Compound & Space group & Theory & AFQMC correction to the cohesive energy [eV/atom] \\
\hline
barium antimonate (BaSb$_{2}$O$_{6}$) & #162 & AFQMC on cohesion (against r²SCAN) & -0.04 \\
Pb2ScSbO6 & Imm2 & AFQMC on cohesion (against r²SCAN) & 0.06 \\